DFT results

[r²SCAN] Mg2ZrTiO6 in R3, +1% biaxial strain in the (11-20) plane: unit-cell edge length c = 14.13 Å, density = 4.302 g/cm3, mean nearest-neighbour distance = 1.971 Å, shortest Ti–X distance (X in the first shell) = 1.890 Å, longest Ti bond length in the first coordination shell = 2.121 Å, out-of-plane strain ε⊥ for the (11-20) orientation = -0.743 %
[HSE03] TiZnGa2 in P4/mmm: calculated bandgap = 0.00 eV